crystal  symmetry  case  functional  remark  result
Ta5NbC6  P-3m1, #164  neutral C-site vacancy (site 2 of 3), supercell size: 48 atoms, reference: pure elements  HSE  doubtful: it includes the strain energy of another functional's geometry  E_f 0.73 eV
Cs2VCl4Br2  I4/mmm, #139  Ba-on-Cs substitution, 1 of 8 replaced  r²SCAN  -  unit-cell edge length a 7.357 Å; cell length c 10.34 Å; average distance from the impurity site to the 12 nearest atoms 3.523 Å; change in cell volume per atom -2.059 %
Ti5Pt4Pd (110) surface  P4/mmm, #123  film thickness 3.9 Å  GGA-PBEsol  -  work function φ 4.23 eV
hexagonal PdTe (10-10) surface  -  film thickness 3.6 Å  r²SCAN  -  γ_surf 0.37 J m-2
HfZr2B6  P6/mmm  -  TM  -  near-Fermi-level density of states (DOS, window half-width ≈ 0.4 eV) 0.098 states/eV per atom
SrZnSi  P63/mmc, #194  -  mBEEF  doubtful: the average over energy may be far from the value at the Fermi level itself, and can even change the other way  near-Fermi-level density of states (DOS, window half-width ≈ 0.4 eV) 0.198 states/eV per atom
A15 V3Pt  Pm-3n, #223  -  GGA-PBEsol  -  formation enthalpy -0.45 eV atom⁻¹
CdIn2S2Se2  C2, #5  Cl-on-S substitution, 1 of 10 replaced  r²SCAN+D3(BJ)  -  energy of substitution 0.74 eV
SrYAuSe3  -  (010) film, around 8 Å in thickness, indices relative to the ordered structure's axes, outermost Se exchanged for Te  GGA-PBEsol  -  computed smallest valence-to-conduction band gap at the same k-point 1.123 eV
Zr5FeSb3  P63/mcm, #193  Ni-on-Fe substitution, 1 of 4 replaced  HSE  -  near-Fermi-level density of states (DOS, window half-width ≈ 0.4 eV) 0.499 states/eV per atom; spin polarisation in the vicinity of the Fermi level 3.85 %; total spin moment ms of the cell 6.085 Bohr magnetons; largest single-site spin moment (m_max) 2.875 Bohr magnetons
IrGeSe  -  (001) film, about 14 Å thick (on the ordered crystal's own axes)  GGA-PBEsol  -  work function φ 4.75 eV
MgCd3S3Te  Cm, #8  Bi-on-Te substitution (next to 3 Cd and 1 Mg), 1 of 4 replaced  GGA-PBEsol  -  energy of substitution 1.82 eV
HfZrBi  I4mm, #107  neutral Zr-on-Bi antisite defect, 27-site supercell  GGA-PBEsol  -  near-Fermi-level density of states (DOS, window half-width ≈ 0.4 eV) 0.860 states/eV per atom
PdAu  Pmma, #51  -  r²SCAN  -  near-Fermi-level density of states (DOS, window half-width ≈ 0.4 eV) 0.816 states/eV per atom
D03 Cu3Al  -  Zr-on-Al substitution, 1 of 8 replaced  r²SCAN  -  energy of substitution 1.35 eV
Mn3Pd12Sb  P4/mmm, #123  neutral Mn-site vacancy (site 1 of 2), supercell size: 32 atoms, reference: pure elements  MACE-MPA-0 (machine-learned potential)  -  E_f 2.06 eV